First-principles data

| formula | symmetry | case | functional | remark | result |
|---|---|---|---|---|---|
| dissociation of adsorbed Si3H8 into adsorbed SiH3SiHSiH3 and H on the I-covered, Si-terminated Mo3Si(110) surface (5.9 I nm⁻²) | - | 1.35 nm² of surface per periodic cell | rev-vdW-DF2 | not checked against measurements; it may split as it lands; an adsorbate has partly split | energy change of the surface reaction, each species adsorbed on its own 0.64 eV |
| the reaction CO2* → CO* + O* on Ir(111) precovered with 7.8 CO per nm² | - | 1.03 nm² cell | RPBE//rev-vdW-DF2 | not checked against measurements; the layer rearranges into a higher form than its reference, and a lower one may exist | energy change of the surface reaction, each species adsorbed on its own 0.80 eV |
| a-GaZnO (Ga:Zn = 1:1) | - | Zn atom (bonded to 4 O; 3.97 Å from the defect) at an O vacancy holding two H (charge +2; as one H on metal and a hydroxyl; the missing O was bonded to 2 Ga and 1 Zn; nearest metals Zn at 1.7 Å, Ga at 1.8 Å, Ga at 3.0 Å, Ga at 3.1 Å and Ga at 3.6 Å) | HSE06 on r2SCAN geometries | such values missed their lab check; a learned potential made the glass; includes a lasting rearrangement of the glass | nuclear quadrupole coupling constant C_Q of ⁶⁷Zn 15.9 MHz |
| α-Ga2O3 (R-3c) with Hf/(Hf+Ga) = 3.12% (1.3×10²¹ cm⁻³) | - | periodically doped with neutral impurities, r2SCAN cell parameters from before doping, excluding SOC | HSE06 on r2SCAN geometries | this method missed its lab check | optical mass m_opt of the unperturbed host bands filled to the same electron concentration 0.422 m_e; unscreened plasma energy Ep for an equal density of conduction electrons in the frozen band structure of the undoped crystal 2.06 eV |
| ZrSiO4 | I4_1/amd | vacancy-La pair (Vac(O)–La(Zr)), charge -2, spin 1/2, about Cs symmetry, nucleus: Zr with 7 O at 2.13 to 2.32 Å, with the most spin | r2SCAN on HSE06 geometries | hardly checked against measurements for such a metal; the orbital term is left out, and may be large; the isotropic part lacks core polarization; in a test radical the isotropic part was over 25% off the all-electron value | ⁹¹Zr dipolar hyperfine term T (A∥ = a_iso + 2T) -16.7 MHz |
| Ge-substituted ZnO (P63mc, Zn-site dopant fraction 2.78%, dopant concentration 1.2×10²¹ cm⁻³) | - | regular array of uncharged dopant atoms, r2SCAN-optimized cell of the undoped host, site point group 3m, spin-orbit effects omitted | TASK on r2SCAN geometries | the same calculation in HSE06 missed its lab check; another form is close in energy, and other methods may prefer it | calculated bandgap shift of the undoped host with the same number of added electrons and a uniform compensating background -0.130 eV; increase in the optical gap ΔEg,opt (undoped host, equal electron density in jellium) 1.732 eV; optical effective mass m*_opt of the dopant-free host with as many extra electrons and a uniform neutralizing background 0.540 m_e; unscreened Drude plasma energy with the dopants replaced by jellium at the same free-electron density 2.45 eV |
| the gas-phase protolysis W(OH)2F4 + H2O → W(OH)3F3 + HF | - | - | CCSD(T)//ωB97X-D3(BJ) | the same calculation in ωB97M-V missed its lab check on activation energies; its basis overbinds saddles with such heavy atoms, so the barrier is probably too low | enthalpy barrier at 298 K with respect to the free reactants on the singlet potential energy surface 43.8 kJ mol⁻¹ |
| gaseous nPrCOOH | - | name: butyric acid | binary-encounter-Bethe (BEB) theory on G0W0 levels//ωB97X-D3(BJ) | this method missed its lab check | maximum total EI cross section 13.6 Å² |
| complex of In(SiCl3)Cl2 with SiCl4 resulting from gas-phase silyl group transfer between InCl3 and Si2Cl6 | - | S = 0 | PBE0-D3(BJ)//ωB97X-D3(BJ) | not checked against measurements | relative enthalpy ΔH at 298 K (isolated reactants taken as zero) -48.7 kJ mol⁻¹ |
| gas-phase ligand exchange between WO2Cl2 and BBr3 to form WO2BrCl and BBr2Cl | - | - | ωB97X-D3(BJ) | - | ΔSr(T = 298 K, P = 1 bar) 14.2 J/(mol K); ZPE correction to ΔH_rxn 0.4 kJ mol⁻¹ |
| initially bare Ru(0001), then modified (added O: 7.9 per nm²) | - | recoil ejection of O from the surface, kick along the outward normal to the O atom, which has 3 O-Ru bonds to the surface and is outermost, 0.76 nm² cell at 0 K | r2SCAN molecular dynamics | not checked against measurements | outward kinetic energy of escaped oxygen (estimated, 5.819 eV recoil) 0.17 eV; outward kinetic energy of escaped oxygen (estimated, 7.976 eV recoil) 2.39 eV |
| gaseous Al(OEt)2 | - | name: diethoxoaluminium | binary-encounter-Bethe (BEB) theory on Hartree-Fock orbitals with an ωB97M-V threshold | this method missed its lab check | maximum total EI cross section 16.3 Å² |
| bilayer of GaSe-type In2SSe (Se-In-In-S from the bottom) on GaSe-type In2SSe (S-In-In-Se from the bottom) sliding from AbbA BaaB to AbbA CbbC stacking | - | site order: bottom to top, uppercase = anion | r2SCAN+rVV10 | not checked against measurements | lattice constant set equal to that of the freestanding monolayer 3.930 Å; magnitude of the electrostatic potential step across a lone GaSe-type In2SSe layer on this lattice 0.173 V; interlayer binding energy (in AbbA BaaB stacking) 14.93 meV/Å²; ΔE_slide out of AbbA BaaB stacking 17.81 meV per unit cell; sliding barrier per area (out of AbbA BaaB stacking) 1.332 meV/Å²; ΔE_slide from AbbA CbbC stacking 14.53 meV per unit cell |
| orthorhombic YF3 | Pnma | H on F's site, on the 8d site with 3 Y + 8 F neighbours at a mean 2.55 Å | r2SCAN with HSE06 band edges | the carriers may be the host's own; a charge may not be stable; such peaks were too low in GaN | PL peak position for radiative hole capture by the -1 charge state 7.75 eV |
| amorphous oxide with a metal composition of In:Ga:Zn = 2:3:1 | - | In atom (bonded to 6 O; 3.87 Å from the defect) (the lower in coupling of 2 such) at an O vacancy with one H 5.5 Å away (charge +1; as H on metal; the missing O was bonded to 1 In and 2 Ga; the metals nearest to the vacant site are Ga at 1.8 Å, Ga at 2.1 Å, In at 2.3 Å, Ga at 2.8 Å and Ga at 3.3 Å) | r²SCAN | such values missed their lab check, which had only other elements; a learned potential made the glass | ¹¹⁵In NQCC (C_Q) -379 MHz; asymmetry parameter of the nuclear quadrupole interaction 0.43 |
| magnesium and silicon co-doped Al0.75Sc0.25N, hexagonal BN-like polymorph with planarity enforced, 4.17% and 4.17% of cation sites respectively | - | 0 GPa, Al32Sc12Si2Mg2N48 quasirandom supercell, single configuration | r2SCAN+rVV10 | - | CN_eff(Al) 4.6; average first-shell bond length of Al 1.966 Å; CN_eff(Si) 4.4; average first-shell bond length of Si 1.848 Å; CN_eff(Sc) 4.9; average first-shell bond length of Sc 2.105 Å |
| rutile GeO2 | P4_2/mnm | Tc-on-Ge substitution, charge -1, spin 1, about D2h symmetry, nucleus: O with 2 Ge at 1.84 Å and 1 Tc at 2.00 Å, 2.0 Å from the atom with the most spin, mean of 2 alike | HSE06 | - | PAW-sphere p spin population of the atom 0.020 electrons |
| 3-atom Re nanocluster on a single-layer 1T-PtSe2 nanosheet | - | - | r2SCAN+rVV10 | this method missed its lab check; reactions weren't searched for, so a lower one may exist | relative energy of the surface-bond-cleaving geometry versus the lowest-lying intact geometry -5.17 eV |
| the reaction Al(CH3)3* → Al(CH3)2* + CH3* on Al-terminated Al3Ti(110) precovered with 3.6 N(CH3)2 per nm² | - | 1.4 nm² cell | RPBE//rev-vdW-DF2 | the layer rearranges into a higher form than its reference, and a lower one may exist; the barrier may be far too high, as the top wasn't joined to the reactant; no saddle, as the path falls straight to the products; further bonds break past the saddle | highest energy on the proposed pathway, relative to the vapor-phase reactant 1.93 eV |
| amorphous InGaZnO4 quenched at 3 K/ps | - | O atom (neighbours Ga at 1.85 Å (which has 4 O), Zn at 1.90 Å (3 O), In at 2.15 Å (5 O); 2.75 Å from the defect) at an O vacancy holding one H (charge +1; as H on metal; the missing O was bonded to 1 In, 1 Ga and 1 Zn; nearest metals Ga at 1.9 Å, Zn at 1.9 Å, In at 2.2 Å, Ga at 3.5 Å and Ga at 3.5 Å) | r2SCAN ΔSCF | not checked against measurements; a learned potential made the glass; without the cell's charged background, about 0.2 eV higher per unit of positive charge | O 1s core-level binding energy shift relative to the O average in the defect-free film 0.36 eV |
| H2 on Al-terminated θ-CuAl2(001) with 6.8 preadsorbed I atoms per nm² | - | 1.46 nm² of surface per periodic cell | rev-vdW-DF2 | - | net Bader charge of the adsorbate -0.01 e; adsorption-induced work function change 0.00 eV; largest harmonic frequency of the adsorbed species 4278 1/cm |
| periodic (111) heterostructure of alternating B1-phase MgO and BeO layers | - | alternating 1 and 1 cation layers, stress-free, SG R3 (No. 146), pseudocubic a ≤ b ≤ c | PBEsol on r2SCAN+rVV10 geometries | not checked against measurements; the rock-salt cell is probably only metastable; the structure is a saddle, not a minimum | a-axis Born effective charge averaged over the O atoms -2.03 e; bb component of the Born effective charge tensor averaged over O sites -2.03 e; average Born effective charge of O along the c axis -2.03 e |
| reaction Ti(N(CH3)2)2Cl2* + H* → Ti(N(CH3)2)2Cl* + HCl* on Si/Ti-terminated C54-TiSi2(131) (axes a < b < c) | - | - | RPBE//rev-vdW-DF2 | a reactant or product has no intact minimum | ETS − EIS, with the reactants adsorbed separately as the initial state 1.23 eV |
| a single Os adatom on monolayer WSe2 | - | - | transition-state theory on rev-vdW-DF2 with r2SCAN+rVV10's prefactor | the same calculation in r2SCAN+rVV10 missed its lab check on barriers; the adatom is metastable, as it's lower once it enters or rearranges the surface; assumes that the spin changes freely along the path | hop frequency per pathway in the easiest direction at 25 °C 1.1e-10 s⁻¹; hop frequency per pathway in the easiest direction at 100 °C 5.3e-06 s⁻¹; hop frequency per pathway in the easiest direction at 250 °C 1.2 s⁻¹; hop frequency per pathway in the easiest direction at 400 °C 1100 s⁻¹ |
| amorphous In-Ga-Zn oxide (In:Ga:Zn = 1:3:6) | - | O atom (bonded to 1 In and 2 Zn; to 1 In, 1 Ga and 2 Zn without the defect; 2.79 Å from the defect) at interstitial H (charge -1; as a hydroxyl; nearest metals Zn at 2.3 Å, Zn at 2.4 Å, Ga at 2.6 Å, Zn at 2.6 Å and In at 3.0 Å) | LAK on r2SCAN geometries | such values missed their lab check; a learned potential made the glass; metals trap two of the electrons, and in HSE06 such forms are almost never as stable as charge +1; includes a lasting rearrangement of the glass | ¹⁷O quadrupole coupling C_Q (eQV_zz/h) -3.46 MHz |
| Si-I | - | I at a substitutional site, charge state +2, 1 unpaired electron, free-carrier scattering neglected, defect concentration 1 × 10²⁰ cm⁻³ | r2SCAN + T-matrix and Boltzmann transport | this method missed its lab check on dopants that give free carriers; leaves out scattering by the defect's spin or reorientation | LTC at room temperature with a 20 nm boundary MFP 12.5 W m⁻¹ K⁻¹; LTC at room temperature with a 100 nm boundary MFP 21.7 W m⁻¹ K⁻¹; LTC at room temperature with a 1000 nm boundary MFP 29.9 W m⁻¹ K⁻¹ |
| bulk Si (Fd-3m) containing Mn_Si defects at a site fraction of 1.56% (7.7×10²⁰ cm⁻³) | - | regular array of uncharged dopant atoms, r2SCAN-optimized cell of the undoped host, site point group -43m, spin-orbit effects omitted | TASK on r2SCAN geometries | not checked against measurements; its carriers are neither clearly free nor bound | supercell magnetic moment per dopant atom 3 Bohr magnetons; magnetic moment of the manganese atom 3.77 Bohr magnetons; spin magnetic moment on the atoms coordinating Mn -0.42 Bohr magnetons |
| otherwise hydrogen-covered silicon (111) surface | - | reaction F* + H* → HF(g) (recombinative desorption) at two neighbouring top atoms (Si-F and Ge-H), cell cross-section 1.15 nm² parallel to the surface | r2SCAN+rVV10 | not checked against measurements; a state with two lone dangling bonds may have a lower, spin-polarized form | overall reaction energy, products separated 3.07 eV |
| wurtzite GaN | P63mc | Fe on Ga's site next to Mg on Ga's site, charge 0, spin 2, about Cs symmetry, nucleus: Ga with 4 N at 1.94 to 1.97 Å, 3.2 Å from the atom with the most spin, mean of 2 alike | PBEsol on HSE06 geometries | the isotropic part lacks core polarization | gallium-69 contact hyperfine constant 12.2 MHz; ⁶⁹Ga anisotropic hyperfine parameter b (A∥ = a + 2b) 1.42 MHz |
| uncovered (0001) face of cobalt | - | Se atom (bonded to 3 Co of the surface) of reacted H2Se (split into Se (on Co) and 2 × H (on Co)), adsorbate coverage of 1.19 per nm² | RPBE ΔSCF on r2SCAN+rVV10 geometries | not checked against measurements; other products may be lower | EB(Se 3d5/2) + Φ(adsorbate-free surface) − EB(Se 3d5/2 of Se bonded to 2 H in gas-phase H2Se) -4.06 eV |
| hydroxylated α-Al2O3(0001) with a bridging OH density of 15.3 nm⁻² | - | band of the symmetric N-C stretch of CH3 bonded to N (mixed with the bend of OH bonded to two Al; rock of CH3 bonded to N; one mode per cell) at the reacting site before the step O-H* + O-SiMe2(NMe2)* → (O)2SiMe2* + HNMe2 (earlier: SiMe2(NMe2)2 binds at O-H and loses NMe2 as HNMe2), cell covering 1.4 square nanometres | r2SCAN+rVV10 | such values missed their lab check in r2SCAN+rVV10 | harmonic frequency 981 1/cm |
| ZB InP | - | P-C pair (P(In)–C(P)), charge +1, atom: In with 1 C at 2.36 Å and 3 P at 2.57 to 2.63 Å, 2.4 Å from the defect | PBEsol ΔSCF on r2SCAN geometries | such values missed their lab check, which had only other elements; one k-point can split like atoms by about 0.3 eV | ΔEB(In 3d) relative to the perfect crystal 0.28 eV |